dissociation step Mo(C6H6)2(ad) → Mo(C6H6)(ad) + C6H6(ad) on Mo(110) precovered with 1.7 × 10¹⁴ C6H6/cm², surface cell area 1.75 nm²; rev-vdW-DF2 (remark: this method missed its lab check on clean surfaces' barriers; the clean surface's value is doubtful; DFT didn't follow the whole path; it binds differently on the clean surface); energy of the transition state less that on the clean surface, both relative to the gas: -0.09 eV
reaction Ru(chd)(CO)3* + O* → Ru(cyclo[CH2CHCHCHCHCH])(CO)3* + OH* on Ru(0001) precovered with 5.0 O per nm², 1.59 nm² cell, chd: 1,3-cyclohexadiene; r²SCAN+rVV10//rev-vdW-DF2 (remark: the same calculation in rev-vdW-DF2 missed its lab check on clean surfaces' barriers; the clean surface's cell may differ in width); energy of the transition state less that on the clean surface, both relative to the gas: 1.19 eV